DFT results

1. BiSc3Se2Te4 (No. 160): rev-vdW-DF2 mass density 5.819 g/cm³, mean NN distance 2.856 Å, lattice parameter a 4.085 Å, lattice parameter c 59.96 Å, average distance from the Sc site to its 6 nearest neighbors 2.878 Å